{"compound": "conversion of adsorbed NH2 and adsorbed oxygen into adsorbed NH and adsorbed OH on Ru(10-15)", "method": "RPBE//rev-vdW-DF2", "energy barrier measured from the isolated adsorbed reactants [eV]": 1.71}
{"compound": "reaction of adsorbed Al(CH3)3F with adsorbed MoF4 to form adsorbed Al(CH3)2F and Mo(CH3)F4 on Mo(110)", "method": "rev-vdW-DF2", "remark": "this method missed its lab check", "energy barrier measured from the isolated adsorbed reactants [eV]": 1.02}
{"compound": "conversion of adsorbed Rh(CH3)(PF3)2 and adsorbed hydrogen into adsorbed Rh(PF3)2 and adsorbed CH4 on Rh(111)", "method": "r²SCAN+rVV10//rev-vdW-DF2", "remark": "the same calculation in rev-vdW-DF2 missed its lab check; the slab's lower magnetic state isn't used", "energy barrier measured from the isolated adsorbed reactants [eV]": 0.74}